Calculated properties

With HSEsol, we obtain for Cs2PtCl5F (I4mm, No. 107) (remark: doubtful: it includes the strain energy of another functional's geometry) a ΔE_mix vs. Fm-3m Cs2PtF6 and Fm-3m Cs2PtCl6 of 14.67 meV/atom.